{"formula": "Ru-for-Al substitution at the Σ5 (310)[001] symmetric tilt grain boundary in RuAl of CsCl type", "case": "one antisite atom per 0.84 nm²", "xc": "RPBE", "remark": "not checked against measurements", "energy of the solute at its most stable segregation site minus that on a substitutional site in bulk RuAl [eV]": -0.65}